At the PET-OMat-S (machine-learned potential) level, tetragonal TaCo7 (space group P4/mmm, No. 123) shows an elastic constant C44 of 143.1 GPa. At the DFT (PBEsol) level, cubic NiZn3 (space group Pm-3m, No. 221) shows a density ρ of 8.510 g/cm3, a mean nearest-neighbour (NN) spacing of 2.600 angstrom, an a-axis length of 3.677 angstrom and an average distance from the Zn site to its 12 nearest neighbors of 2.600 angstrom. At the PBE0@PBE level, GaSbO4 (space group P3121) shows a calculated band gap E_g of 4.6 eV. According to DFT (PBEsol), a 2D form of HfTiS4 has an electron affinity (EA) of 5.7 eV.